Simulation summary

We ran HSE06 on Y_Si in alpha-quartz SiO₂ (charge +1, spin 1, about C1 symmetry, nucleus: O with 1 Si at 1.66 Å, with the most spin) (remark: a lower, rearranged state exists) and found that its net p spin on the atom (in its PAW sphere) is 0.736 electrons.

We ran r2SCAN on a Zn atom (bonded to 4 O; to 5 O without the defect; 3.46 Å from the defect) at interstitial H (charge -1; as H on metal; nearest metals In at 1.8 Å, In at 2.3 Å, Ga at 3.2 Å, Zn at 3.5 Å and Ga at 3.5 Å) in a-InGaZnO₄ (low density, 5.53 g/cc) (remark: such values missed their lab check; a learned potential made the glass; usually not the lowest form at this charge) and found that its quadrupole coupling C_Q of ⁶⁷Zn is -15.1 MHz and its field-gradient asymmetry η is 0.65.